compound; system; functional; remark; harmonic normal-mode frequency [1/cm]; harmonic freq. (deuterated, H → D) [1/cm]
hydroxylated α-cristobalite SiO2(101) (single silanols, 4.9 OH/nm²); band of the O-H stretch of weakly hydrogen-bonded OH bonded to Si (one mode per cell) at the reacting site after the step O-H* + Mo(NMe2)4 → O-Mo(NMe2)3* + HNMe2, simulation cell of 1.6 nm²; r2SCAN+rVV10; "such values missed their lab check in r2SCAN+rVV10; the product may have lower forms"; 3717; 2708